According to r2SCAN+rVV10, a surface Si atom (bonded to 4 Ni and Si, and to N of the adsorbate; 0.1 Å above the adsorbate-free surface's top heavy atom; one of 2 alike) beside intact adsorbed Hf(NEtMe)4 on clean (010) face of orthorhombic NiSi (Pnma, shortest axis b) (coverage = 0.44/nm2) (remark: the thin slab distorts; the surface is metastable, as it has a lower form) has a shortest bond length Si-Ni of 2.25 Å, a longest bond length Si-Ni of 2.36 Å, a bond length Si-Si of 2.56 Å and a bond length Si-N (to the adsorbate) of 1.93 Å.